Task: estimate the LAK on r2SCAN geometries result for an O atom (bonded to 2 In, 1 Ga and 1 Zn; 3.28 Å from the defect) at interstitial H (charge -1; as a hydroxyl; nearest metals Zn at 2.4 Å, Zn at 2.6 Å, In at 2.8 Å, Zn at 3.2 Å and In at 3.3 Å) in amorphous InGaZnO4 with a low mass density of 5.53 g cm⁻³ (remark: such values missed their lab check; a learned potential made the glass; metals trap two of the electrons, and in HSE06 such forms are almost never as stable as charge +1).
Answer: C_Q(¹⁷O) 3.48 MHz